Simulation summary

| formula | system | functional | remark | result |
|---|---|---|---|---|
| OH-terminated amorphous SiO₂ (4.1 OH nm⁻²) | reaction O-H* + Hf(NMe2)4 → O-Hf(NMe2)3* + HNMe2 (Hf(NMe2)4 = tetrakis(dimethylamido)hafnium) at a full inhibitor layer of HCOOH (bound by HCOOH + OH* → CHO2* + H2O; 4.1 per nm²), less one molecule per cell,, in-plane cell area 1.45 nm², pressure of the gas 10 Pa | transition-state theory on optB88-vdW//r²SCAN+rVV10 | not checked against measurements; one patch of a glass that a learned potential made; the slab has a lower form; with estimated vibrations | activation energy from the local Arrhenius slope for gaseous product desorption at 250 °C 0.41 eV; 250 °C desorption rate constant of the gaseous product, as log10(k/s⁻¹) 12.9 |
| beta-N₄Si₃ | C_{Si}–C_{N} pair, charge 0, Cs symmetry, local vibrational mode: the 3rd highest of 3, in a phonon gap | DFT (r2SCAN) | its lab check passed, but had no case like this; may lie within the host's longitudinal optical band | change in harmonic vibrational frequency upon ¹⁵N labeling of one ¹⁴N located 1.55 Å from the C of the defect -8.3 cm^-1 |